| compound | symmetry | system | theory | remark | result |
|---|---|---|---|---|---|
| Pb2Cd2S3Te | Pm | - | DFT-LDA | - | softest optical mode frequency at q = 0 (negative if unstable) 20.94 1/cm |
| Ni4Au | R-3m | at 8 gigapascals | HSE | doubtful: the cell isn't fully relaxed | calculated electronic band gap 0.00 eV |
| TiCu3Al2 | P4/mmm | - | HSE | - | average volume per atom 13.6 Å³/atom |
| NbTiGe2 | P2/m | - | HSE | - | density of electronic states g(E) within roughly 0.2 eV on either side of the Fermi level 0.399 states/eV per atom; average Fermi velocity 5.011 10⁵ m/s |
| Cs2KIrH6 | Fm-3m | - | DFT-LDA | - | heat of formation -0.50 eV atom⁻¹ |
| PdAl | Pm-3m | fixed PdCu cell | r²SCAN | - | electron-phonon resistivity at 300 K 5.6 μΩ-cm |
| Nb3Rh | Pm-3n | +1% biaxial strain in the (111) plane | HSE | - | softest optical mode frequency at q = 0 (negative if unstable) 108.4 1/cm |
| Ba2Sc2O5 | P4/mmm | at 9 gigapascals | LAK | - | average volume per atom 15.1 Å³/atom |